Computed values

r²SCAN predicts that a palladium-for-copper substitution in cubic iridium cobalt copper silicide (IrCoCuSi) (F-43m, #216) (1 in 8) has a near-Fermi-level density of states (DOS, window half-width ≈ 0.4 eV) of 0.655 states/eV per atom. HSE gives P substituting for O (site 4 of 4) in Ba2V5O9 (P4/mmm) (1 in 18) a near-Fermi-level density of states (DOS, window half-width ≈ 0.4 eV) of 0.157 states/eV per atom.